InGaZnO4 (amorphous, quench rate = 3 K/ps), O atom (bonded to 1 In, 1 Ga and 2 Zn; 2.89 Å from the defect) at an O vacancy holding one H (charge +1; as H on metal; the missing O was bonded to 2 Ga and 1 Zn; nearest metals Ga at 1.7 Å, Zn at 1.8 Å, Ga at 2.1 Å, Zn at 3.6 Å and In at 3.6 Å); DFT (r2SCAN) (remark: such values missed their lab check; a learned potential made the glass; includes a lasting rearrangement of the glass); ¹⁷O quadrupolar coupling constant C_Q: -1.72 MHz; electric field gradient asymmetry parameter: 0.50